DFT-r2SCAN predicts that a Ge dangling bond (backed by two Ge and one O) near the interface of HfO2 on Ge(001) (0.4 Å into the Ge from interface 2, the lower (001) face of Ge against HfO2, total charge +1, reaction: Ge-H + H on an anion → bare Ge + H2) (remark: one path at one site in one model; the end is hardly a minimum; the end differs between HSE06 and r2SCAN; not checked against measurements) has a final-state energy minus the summed energies of the lone neutral dangling bond, gas-phase H2 and a hole at the Ge valence band edge of 1.21 eV. DFT-r2SCAN predicts that a dangling bond of Ge3≡Ge• type near the Ge(001)/Al2O3 interface (0.6 Å into the Ge from interface 2, the lower (001) face of Ge against Al2O3, total charge +1, reaction: Ge-H + H on an anion → bare Ge + H2) (remark: one path at one site in one model; a lower spin state wasn't relaxed; not checked against measurements) has a final-state energy minus the summed energies of the lone neutral dangling bond, gas-phase H2 and a hole at the Ge valence band edge of 0.52 eV.